At the r²SCAN+rVV10 level, Fr2AuBr7 (francium gold bromide) [I4/mmm] shows a volume of 36.3 A^3/atom.
At the r²SCAN level, Hf3Nb3Al2 intermetallic [Pmmm] shows a volume of 18.8 A^3/atom.
According to r²SCAN+U, V4O7F5 [P1] has a volume of 12.3 A^3/atom.
According to r²SCAN, MgTi2Sn [P4/mmm] has a volume of 19.1 A^3/atom.